Calculated properties

Crystal; Method; Remark; Result
glassy AlSiCaON (16.6 at.% Al, 16.6 at.% Si, 8.3 at.% Ca, 42 at.% O and 16.4 at.% N); r2SCAN+rVV10; a learned potential made the glass; density ρ 2.87 g/cm^3
glassy silicon aluminum hafnium oxide (Al/(Si+Al+Hf) = 0.33, Hf/(Si+Al+Hf) = 0.29); r2SCAN+rVV10; a learned potential made the glass; density ρ 4.75 g/cm^3
melt-quenched amorphous Ti-Zr-Ni (27 at.% Zr and 26 at.% Ni, balance Ti); DFT-r2SCAN; a learned potential made the glass; density ρ 6.10 g/cm^3
amorphous Ta84Ge16 oxide; r2SCAN+rVV10; a learned potential made the glass; "density ρ 6.943 g/cm^3; tensile modulus 80.748 GPa; mean number of nearest neighbours around a cation 5.366; bond length (mean) 1.928 Å; ΔEf -2.831 eV atom⁻¹"
glassy Se-As (49 at.% As, balance Se); r2SCAN+rVV10; a learned potential made the glass; "density ρ 4.468 g/cm^3; tensile modulus 16.971 GPa; mean number of nearest neighbours 2.487; bond length (mean) 2.439 Å; ΔEf -0.018 eV atom⁻¹"
glassy boron aluminum barium oxide (Al/(B+Al+Ba) = 0.24, Ba/(B+Al+Ba) = 0.1); r2SCAN+rVV10; a learned potential made the glass; "density ρ 2.743 g/cm^3; tensile modulus 49.003 GPa; mean number of nearest neighbours around a cation 4.000; bond length (mean) 1.822 Å; ΔEf -2.789 eV atom⁻¹"
glassy HZO (Hf:Zr = 78:22); r2SCAN+rVV10; a learned potential made the glass; density ρ 8.62 g/cm^3
glassy Ge-Te-Se (37 at.% Te and 24 at.% Se, balance Ge); r2SCAN+rVV10; a learned potential made the glass; "density ρ 5.023 g/cm^3; tensile modulus 21.834 GPa; mean number of nearest neighbours 2.760; bond length (mean) 2.563 Å; ΔEf -0.039 eV atom⁻¹"
glassy SiYAlTiON (18.7 at.% Si, 9.9 at.% Y, 7.2 at.% Al, 4 at.% Ti, 38.5 at.% O and 21.7 at.% N); a learned potential; -; "density ρ 3.573 g/cm^3; total atomic number density 79.301 atoms/nm³; mean cation co-ordination number 4.793"
glassy IGZO (Ga:In:Zn = 45:30:25); r2SCAN+rVV10; a learned potential made the glass; "density ρ 5.891 g/cm^3; tensile modulus 107.206 GPa; mean number of nearest neighbours around a cation 4.828; bond length (mean) 2.004 Å; ΔEf -1.839 eV atom⁻¹"
glassy tantalum silicon oxide (Ta0.84Si0.16O2.42); r2SCAN+rVV10; a learned potential made the glass; density ρ 6.43 g/cm^3
amorphous As17Ge15Sb5Te63; r2SCAN+rVV10; a learned potential made the glass; density ρ 5.42 g/cm^3
amorphous Si73Ta27 oxide; a learned potential; -; "density ρ 3.506 g/cm^3; total atomic number density 63.997 atoms/nm³; mean cation co-ordination number 4.310"
amorphous Sn47Zn39In8Ge6 oxide; r2SCAN+rVV10; a learned potential made the glass; density ρ 6.19 g/cm^3
glassy Ge3PSe2S4; r2SCAN+rVV10; a learned potential made the glass; density ρ 3.32 g/cm^3
glassy titanium lead oxide (Ti0.85Pb0.15O1.85); r2SCAN+rVV10; a learned potential made the glass; density ρ 4.84 g/cm^3
amorphous Hf59Ta41 oxide; r2SCAN+rVV10; a learned potential made the glass; density ρ 8.66 g/cm^3
glassy Se-Ge-Sb (16 at.% Ge and 16 at.% Sb, balance Se); r2SCAN+rVV10; a learned potential made the glass; density ρ 4.56 g/cm^3
glassy silicon magnesium oxide (Mg/(Si+Mg) = 0.25); r2SCAN+rVV10; a learned potential made the glass; "density ρ 2.466 g/cm^3; tensile modulus 78.815 GPa; mean number of nearest neighbours around a cation 4.148; bond length (mean) 1.734 Å; ΔEf -2.953 eV atom⁻¹"
melt-quenched amorphous Co-B-Fe (32 at.% B and 17 at.% Fe, balance Co); DFT-r2SCAN; a learned potential made the glass; density ρ 7.77 g/cm^3
glassy aluminum lanthanum tantalum silicon oxide (La/(Al+La+Ta+Si) = 0.29, Ta/(Al+La+Ta+Si) = 0.1, Si/(Al+La+Ta+Si) = 0.09); a learned potential; -; "density ρ 4.666 g/cm^3; total atomic number density 73.417 atoms/nm³; mean cation co-ordination number 5.299"
glassy Se-S-Ge (14 at.% S and 10 at.% Ge, balance Se); r2SCAN+rVV10; a learned potential made the glass; density ρ 3.94 g/cm^3
amorphous Hf73Al27 oxynitride with 40% N; r2SCAN+rVV10; a learned potential made the glass; density ρ 8.52 g/cm^3
glassy hafnium niobium oxide (Nb/(Hf+Nb) = 0.45); r2SCAN+rVV10; a learned potential made the glass; density ρ 6.98 g/cm^3